DFT results

At the Boltzmann equation in PET-MAD (on a structure that the potential relaxed and DFT didn't) level, PdSSe (space group Pca21) (temperature: 300) shows a free path beyond which half of the heat is carried at 300 K by the Boltzmann equation in a learned potential of 32.9 nm.
According to DD-r²SCANH with spin-orbit coupling, NaO6RbTa2 (space group C2/m) has an excess of the least direct gap over the band gap by DD-r2SCANH of 0.00 eV.